DFT results

- substitutional P–V_Ni pair diffusion along the Σ3 (111)[1-10] symmetric tilt grain boundary in CsCl-type NiAl: RPBE (remark: not checked against measurements) energy of the defect at the boundary minus that of the same defect in bulk NiAl -1.34 eV